Simulation summary

Q: What does PBE give for Al1 O14 Sc2 Si4 Y1 in No. 5 (remark: doubtful)?
A: The me* is 6.34 mₑ.

Q: What does r2SCAN+D3(BJ) give for Ge1 Hf1 N8 Si3 Zr1 in No. 6?
A: The me* is 0.98 mₑ.

Q: What does PBEsol give for Cu4Zn2HfTiSe8 in C2?
A: The me* is 0.74 mₑ.

Q: What does PBEsol give for Al3InGaP3As2 in Pm?
A: The me* is 0.14 mₑ.

Q: What does PBE give for In2GaAlO6 in R3?
A: The me* is 0.20 mₑ.

Q: What does r2SCAN+rVV10 give for a 2D form of Bi1 Lu1 O1 S2 in No. 129 (1L nanosheet)?
A: The me* is 0.13 mₑ.

Q: What does PBEsol give for the lead hafnium zirconium oxide Pb4Hf3ZrO12 in No. 107?
A: The me* is 0.31 mₑ.

Q: What does PBE+D3(BJ) give for Sr6N2BiSb in Fm-3m?
A: The me* is 0.19 mₑ.